First-principles data

Compound, Space group, Functional, Result
AuInP2, "C2/m, No. 12", DFT-r2SCAN, interband imaginary permittivity ε″ at 0.5 eV 20; interband imaginary permittivity ε″ at 0.75 eV 20; interband imaginary permittivity ε″ at 1 eV 16; interband imaginary permittivity ε″ at 1.25 eV 16; interband imaginary permittivity ε″ at 1.5 eV 20; interband imaginary permittivity ε″ at 2 eV 20
MnGa2Se2S2, P1, DFT-r2SCAN, modulus of rigidity (G) 22.7 GPa; Young's modulus E 57.6 GPa; Poisson's ratio 0.27; theoretical density 4.20 g/cc; inverse volume compressibility 41.2 GPa; universal anisotropy index A^U 1.1
TaRh8, I4/mmm, DFT-r2SCAN, electronic density of states at the Fermi level N(EF) 0.96 per eV per atom
Na2NpO2Br4, "C2/m, No. 12", DFT-HSE06, calculated Eg (direct) 2.64 eV